Simulation summary

| compound | theory | E_seg per defect [eV] | grain boundary energy [J/m2] | excess volume per unit grain boundary area [Å] |
|---|---|---|---|---|
| a Σ5(310) grain boundary in Cu with O in hole 1, in a 2-fold cell | PET-MAD (a learned potential) | -0.838 | 0.617 | 0.402 |
| second configuration of the (10-14) grain boundary in ruthenium with sulfur substituted at both the open site and the compressed site | PET-MAD (a learned potential) | -1.01 | 0.429 | 0.914 |